Simulation summary

## diamond-cubic Ge, Cd_Ge defect, at the measured lattice, charge -1, spin 1/2, about Cs symmetry, nucleus: Ge with 3 Ge at 2.42 to 2.43 Å and 1 Cd at 2.58 Å, with the most spin
HSE06 results
remark: probably depends on the cell's size; sensitive to the k-mesh; the isotropic part lacks core polarization
principal HFCC A(⁷³Ge), smallest in magnitude: -18.1 MHz
⁷³Ge A-tensor principal component (second largest in magnitude): -18.4 MHz
largest-magnitude principal value of the ⁷³Ge hyperfine tensor: -55.0 MHz